DFT results

At the r²SCAN level, O₂SbTl in No. 13 shows a mass density of 7.03 g/cm^3, an E_compound − E_competing phases of 11 meV per atom and a cohesive energy of 3.77 eV/atom.
According to r²SCAN, AgCsGePt₉Sb₂ in No. 38 has a shear modulus G of 38 GPa and a modulus of elasticity in tension of 98 GPa.
According to r2SCAN+rVV10, CsGaSb₄ in No. 62 (gap: G0W0, wavelength: 589, thickness: 30) has a calculated Kane energy E_P of the lowest direct interband transition of 0.04 eV.
At the r2SCAN+rVV10 level, CClF3 in R3m shows a V/N of 16 Å³/atom.
At the Boltzmann equation in PET-MAD, on a structure that the potential relaxed and DFT didn't level, Ga₂GeN₄Zn in No. 121 (temperature: 300) shows a relative coherence contribution to the lattice thermal conductivity at 300 K (BTE, machine-learned potential) of 0.31 %, a relative contribution of four-phonon processes to the scattering of heat-carrying modes at 300 K, from the Boltzmann transport equation with a machine-learned potential of 3.9 %, a Λ at κ_cum/κ_L = 0.5 (MLP-based phonon BTE, 300 K) of 317.1 nm, a 300 K lattice thermal conductivity (LTC) along a from the Peierls–Boltzmann equation using a machine-learned potential of 89.25 W/m-K, a lattice contribution to the thermal conductivity along b at 300 K (Boltzmann transport, ML interatomic potential) of 89.25 W/m-K and a c-axis κ_lat at 300 K from Boltzmann transport with a machine-learned force field of 89.51 W/m-K.
At the r²SCAN level, HfO₄Pt in No. 74 shows a bulk modulus B_0 of 186 GPa.
At the r²SCAN level, Li₂O₆Ti₃ in No. 141 shows an energy width ΔE of the transparent range above the lowest plasmon resonance of 1.65 eV, a photon-energy span of the hyperbolic band of 0.88 eV, a CIE 1976 a,b chroma of 19, a CIELAB L* of 49, a CIELAB red–green component of 14 and a b* of 12.
According to r²SCAN, Cu₇Ni in No. 225 has a λ × mean-squared phonon energy from r2SCAN (SOC correction included, if any) of 44 meV² and an electron-phonon-coupling-weighted log-average phonon energy of 19.0 meV.
According to AMSET without the carriers' screening of phonons (r2SCAN's bands fitted to HSE06's, with spin-orbit coupling), ordered TlIn₀.₅Al₀.₅Te₂ in No. 125 (temperature: 600, bands: hse06, carriers: electrons, doping: 19) has an AMSET-predicted Seebeck coefficient α at 600 K for 10¹⁹ cm⁻³ electron doping of -395 μV K⁻¹, an n-type PF_max at 600 K calculated with AMSET of 12.0 μW/(cm K²), an n-type PF_max at 600 K (AMSET, best axis) of 16.7 μW/(cm K²), an n-type power factor anisotropy at 600 K (AMSET, best-axis peak over worst-axis value at the same doping) of 1.7 and a maximum n-type thermoelectric figure of merit at 600 K for an assumed κ_L of 0.47.
At the derived from AMSET without the carriers' screening of phonons (r2SCAN's bands fitted to HSE06's, with spin-orbit coupling), and from the phonons' Boltzmann equation (r2SCAN) level, zinc-blende beryllium polonide in No. 216 (temperature: 300) shows a peak n-type ZT at 600 K with the lattice thermal conductivity scaled from 300 K of 0.090.
According to optB86b-vdW, NaSb₂Th in No. 57 has a magnetic moment per atom of 0.0 μ_B/atom.
According to r²SCAN, AsMgPd in No. 139 has a mass density of 6.04 g/cm^3, an E_compound − E_competing phases of 249 meV per atom, a cohesive energy of 3.28 eV/atom and a DOS at the Fermi level of 0.21 per eV per atom.